DFT results

Cs2AuI4 (No. 123) / r²SCAN+rVV10 shifted to the HSE06 gap / refractive index at long wavelengths 2.58 / electronic permittivity 6.64 / refractive index at 589 nm 2.00 / birefringence at long wavelengths 1.163 / birefringence at 589 nm 0.322 / onset of direct absorption at 1 per μm 1.04 eV
ZnNiP2O7 (No. 2) / r²SCAN+U shifted to the HSE06 gap / refractive index at long wavelengths 1.70 / electronic permittivity 2.91 / refractive index at 589 nm 1.72 / birefringence at long wavelengths 0.040 / birefringence at 589 nm 0.042 / Abbe number 65
Li4Mn3Cr(PO4)4 (No. 6) / r²SCAN+U shifted to the HSE06 gap / refractive index at long wavelengths 1.65 / electronic permittivity 2.73 / refractive index at 589 nm 1.67 / birefringence at long wavelengths 0.006 / birefringence at 589 nm 0.006 / Abbe number 67
Cs2LaTbS4 (No. 10) / r²SCAN+rVV10 shifted to the HSE06 gap / refractive index at long wavelengths 2.16 / electronic permittivity 4.67 / refractive index at 589 nm 2.27 / birefringence at long wavelengths 0.071 / birefringence at 589 nm 0.089 / Abbe number 14
C12H16N6Zn (Fddd) / r²SCAN+rVV10 shifted to the HSE06 gap / refractive index at long wavelengths 1.77 / electronic permittivity 3.14 / refractive index at 589 nm 1.82 / birefringence at long wavelengths 0.425 / birefringence at 589 nm 0.470 / Abbe number 21
GeSi (No. 4) / r²SCAN shifted to the HSE06 gap / refractive index at long wavelengths 3.53 / electronic permittivity 12.4 / refractive index at 589 nm 4.19 / birefringence at long wavelengths 0.012 / birefringence at 589 nm 0.029 / onset of direct absorption at 1 per μm 2.32 eV
Rb3Mn2Cl2F5 (No. 139) / r²SCAN+U shifted to the HSE06 gap / refractive index at long wavelengths 1.57 / electronic permittivity 2.46 / refractive index at 589 nm 1.58 / birefringence at long wavelengths 0.024 / birefringence at 589 nm 0.026 / Abbe number 62
Fr2BeTe2 (No. 72) / r²SCAN+rVV10 shifted to the HSE06 gap / refractive index at long wavelengths 2.22 / electronic permittivity 4.93 / refractive index at 589 nm 2.37 / birefringence at long wavelengths 0.087 / birefringence at 589 nm 0.101 / Abbe number 9.8
K3YSc2Se6 (No. 12) / r²SCAN+rVV10 shifted to the HSE06 gap / refractive index at long wavelengths 2.35 / electronic permittivity 5.53 / refractive index at 589 nm 2.53 / birefringence at long wavelengths 0.154 / birefringence at 589 nm 0.229 / onset of direct absorption at 1 per μm 3.18 eV
Na5Er4Si4O16F (No. 82) / r²SCAN shifted to the HSE06 gap / refractive index at long wavelengths 1.69 / electronic permittivity 2.86 / refractive index at 589 nm 1.71 / birefringence at long wavelengths 0.006 / birefringence at 589 nm 0.006 / Abbe number 65
C2H2N4O3 (No. 14) / r²SCAN+rVV10 shifted to the HSE06 gap / refractive index at long wavelengths 1.82 / electronic permittivity 3.31 / refractive index at 589 nm 1.91 / birefringence at long wavelengths 0.273 / birefringence at 589 nm 0.275 / Abbe number 9.8
Li2PuAsN (No. 140) / r²SCAN shifted to the HSE06 gap / refractive index at long wavelengths 3.63 / electronic permittivity 13.1 / refractive index at 589 nm 3.15 / birefringence at long wavelengths 0.511 / birefringence at 589 nm 0.604 / onset of direct absorption at 1 per μm 0.77 eV
Cs2Mg3F8 (C2/m) / r²SCAN shifted to the HSE06 gap / refractive index at long wavelengths 1.42 / electronic permittivity 2.02 / refractive index at 589 nm 1.43 / birefringence at long wavelengths 0.003 / birefringence at 589 nm 0.003 / Abbe number 95
Mg7(HPO4)4(PO4)2 (No. 2) / r²SCAN shifted to the HSE06 gap / refractive index at long wavelengths 1.59 / electronic permittivity 2.53 / refractive index at 589 nm 1.60 / birefringence at long wavelengths 0.031 / birefringence at 589 nm 0.032 / Abbe number 90
Cs2Ga2As2O (C2/m) / r²SCAN+rVV10 shifted to the HSE06 gap / refractive index at long wavelengths 2.57 / electronic permittivity 6.61 / refractive index at 589 nm 2.92 / birefringence at long wavelengths 0.456 / birefringence at 589 nm 0.878 / onset of direct absorption at 1 per μm 2.10 eV
NaLi3Pa2Se6 (No. 12) / r²SCAN shifted to the HSE06 gap / refractive index at long wavelengths 2.36 / electronic permittivity 5.58 / refractive index at 589 nm 2.56 / birefringence at long wavelengths 0.141 / birefringence at 589 nm 0.316 / onset of direct absorption at 1 per μm 1.99 eV